Compound; Case; Theory; Remark; Result
amorphous Ga-Zn mixed oxide with a molar Ga-to-Zn ratio of 1:1; nearest metal to an H on metal at an O vacancy holding two H (charge +2); LAK ΔSCF on r²SCAN geometries; "not checked against measurements; a learned potential made the glass; some sites include a lasting rearrangement of the glass"; site-to-site variation (1σ) in the Ga 2p core-level shift across the 7 sites where the atom in question is Ga 0.20 eV
In-Ga-Zn oxide (amorphous, 1:4:1 metal atomic ratio); "metal with a share of the trapped electrons at an O vacancy holding one H (charge -1; with two electrons trapped on metals)"; HSE06 ΔSCF on r²SCAN geometries; "not checked against measurements; a learned potential made the glass; some sites may ionize in a larger cell; some sites include a lasting rearrangement of the glass; most sites are probably less stable than at charge +1"; "site-to-site variation (1σ) in the Ga 2p core-level shift across the 31 sites where the atom in question is Ga 0.31 eV; site-to-site variation (1σ) in the In 3d core-level shift across the 11 sites where the atom in question is In 0.45 eV; site-to-site variation (1σ) in the Zn 2p core-level shift across the 4 sites where the atom in question is Zn 0.40 eV"
low-density a-InGaZnO4 (ρ = 4.75 g/cm³); nearest metal to an H on metal at an O vacancy holding one H (charge +1); HSE06 ΔSCF on r²SCAN geometries; "not checked against measurements; a learned potential made the glass; some sites include a lasting rearrangement of the glass"; site-to-site variation (1σ) in the Ga 2p core-level shift across the 13 sites where the atom in question is Ga 0.33 eV
amorphous In-Ga mixed oxide with a molar In-to-Ga ratio of 3:1; nearest metal to an H on metal at interstitial H (charge -1); LAK ΔSCF on r²SCAN geometries; "not checked against measurements; a learned potential made the glass; some sites include a lasting rearrangement of the glass; most sites probably have a lower form"; site-to-site variation (1σ) in the Ga 2p core-level shift across the 8 sites where the atom in question is Ga 0.20 eV
amorphous In-Ga-Zn oxide (In:Ga:Zn = 2:1:1); nearest metal to an H on metal at interstitial H (charge -1); LAK ΔSCF on r²SCAN geometries; "not checked against measurements; a learned potential made the glass; some sites include a lasting rearrangement of the glass; most sites probably have a lower form"; site-to-site variation (1σ) in the Ga 2p core-level shift across the 8 sites where the atom in question is Ga 0.33 eV
amorphous Ga2O3; metal atom (of those within 4 Å) whose 1s level changes most at an O vacancy (charge +2); LAK ΔSCF on r²SCAN geometries; "not checked against measurements; a learned potential made the glass; some sites aren't minima in HSE06; some sites include a lasting rearrangement of the glass"; site-to-site variation (1σ) in the Ga 2p core-level shift across the 39 sites where the atom in question is Ga 0.39 eV
In-Ga-Zn oxide (amorphous, 1:1:2 metal atomic ratio); nearest metal to an H on metal at an O vacancy holding one H (charge +1); LAK ΔSCF on r²SCAN geometries; "not checked against measurements; a learned potential made the glass; some sites include a lasting rearrangement of the glass"; "site-to-site variation (1σ) in the Ga 2p core-level shift across the 9 sites where the atom in question is Ga 0.17 eV; site-to-site variation (1σ) in the Zn 2p core-level shift across the 12 sites where the atom in question is Zn 0.24 eV"